First-principles data

* rock-salt PbSe (Fm-3m), -2.4% biaxial strain in the (001) plane: PBEsol (remark: without LO-TO splitting) maximum zone-center phonon frequency (no LO-TO splitting) 83 cm-1; vs lab value: unstrained PbSe (NaCl type, Fm-3m): zone-centre TO phonon = 44 cm⁻¹ (77 K)
* CsCl-type CuPd, -1% [110] uniaxial strain: r²SCAN (remark: without LO-TO splitting) maximum zone-center phonon frequency (no LO-TO splitting) 218 cm-1